[r²SCAN+DMFT at 600 K with a fixed double counting] TaMn2B4 (Immm), double counting: fixed, kelvin: 600: magnetic-ion share of the DMFT DOS at the gap edge where that share is smaller (0 if gapless or if a wide band sets the gap) = 0.00 %
[r²SCAN+DMFT at 600 K] CaCoO3 (Cmcm), double counting: following, kelvin: 600: magnetic-ion share of the DMFT DOS at the gap edge where that share is smaller (0 if gapless or if a wide band sets the gap) = 0.00 %